Compound & Symmetry & Functional & Remark & Result \\
\hline
15R-zinc sulphide & - & DFT-LDA & doubtful: it includes the strain energy of another functional's geometry & energy relative to the P3m1 phase 0.80 meV atom⁻¹ \\
Al2SSe2 & Cc & HSE & - & lattice parameter a 11.69 Å; length of lattice vector b 6.646 Å; c-axis lattice parameter 7.351 Å; theoretical density 3.318 g/cm³; average nearest-neighbor distance 2.278 Å; conventional-cell β 121.2 degrees \\